First-principles data

Formula	Space group	Theory	V/N [Å^3/atom]
ordered Sn0.5Si0.5Se	No. 26	optB86b-vdW	24.0
shandite-type SnInCo3S2	-	DFT-r2SCAN	15.4